Within r²SCAN, Ti3NiZn2 (space group P4/mmm) is found to have a quadrupole coupling size (Zn) of 1.73 MHz and a highest NQR line (Zn) of 0.519 MHz. Within r²SCAN, Ir2ScSi2 (space group P4/nmm, tetragonal) is found to have a volume of 15.8 Å³/atom. Within r²SCAN, La2Cu3Al (space group P63/mmc) is found to have a mean Bader basin volume (La) of 22.4 Å³, a mean Bader basin volume (Cu) of 19.0 Å³ and a mean Bader basin volume (Al) of 14.6 Å³. Within r²SCAN, Ba2Pd6GaGe (space group C2/m) is found to have an absorption of a small sphere in water (400 to 700 nm) of 17 μm²/μm³ and an absorption of a small sphere in water (700 to 1350 nm) of 6.6 μm²/μm³. TlMnSnBr6 (space group P312) was studied in r2SCAN+U+rVV10, where its distance to the next valence band of its spin equals 0.72 eV. CsCr2Cl6 (space group P-31m) was studied in r2SCAN+U+rVV10, where its effective density of valence states at 300 K equals 7.2e+20 per cm³, its distance to the next valence band of its spin equals 1.77 eV and its distance to the valence top of the other spin equals 2.84 eV. Co2VO3(PO4) (space group Cm) was studied in r2SCAN+U shifted to the HSE06 gap, where its refractive index at 589 nm (at 5° from a) equals 2.06, its refractive index at 589 nm (along b) equals 2.18 and its refractive index at 589 nm (nearly perpendicular to the ab plane) equals 2.20. Within HSE, La6Sb2Se3Te (space group C2/m, monoclinic) is found to have a calculated band gap of 0.00 eV.